Computed values

With r²SCAN, we obtain for SrIr₂In₂ [I4/mmm] an average volume per atom of 22 Å³ per atom.
Calculations on Na₂H₂S₃O₁₀F₂ [P2₁2₁2] with r2SCAN+rVV10 yield a magnetic moment per atom of 0.0 Bohr magnetons per atom.
Calculations on ScInO3 [R-3] with r²SCAN yield a magnetic moment per atom of 0.0 Bohr magnetons per atom.
Calculations on ferric molybdate [R32] with r2SCAN+U yield an average volume per atom of 17 Å³ per atom.